First-principles data

compound  symmetry  method  result
YAl<sub>2</sub>S<sub>3</sub>  P-3m1, #164  PET-OMat-S (machine-learned potential)  mean atomic volume 18 Å^3/atom
RbAg<sub>5</sub>  P6/mmm, #191  DFT-PBEsol  c-axis resistivity–mean free path product 13.65 10⁻¹⁶ Ω m²; ν<sub>VRH</sub> 0.309; polycrystalline P-wave velocity 3.528 km s⁻¹; isotropic aggregate V<sub>S</sub> 1.854 km s⁻¹; Debye temperature (elastic) 221.6 K